{"formula": "MgSrBaAs₂", "sg": "Cmc2₁", "xc": "r2SCAN+rVV10 and r2SCAN", "Frohlich coupling strength for holes": 1.18, "polaron binding energy E_p (holes) [meV]": 29, "polaronic hole mass [m_0]": 0.71, "average LO phonon energy [meV]": 24}
{"formula": "HfZr3O8", "sg": "P1", "xc": "hybrid DFT (HSE06)", "ion-clamped dielectric constant": 4.63, "refractive index n": 2.15, "n_max − n_min": 0.056, "sub-gap reflectivity R": 0.133, "electronic contribution to the polarizability [Å³ per formula unit]": 17.8}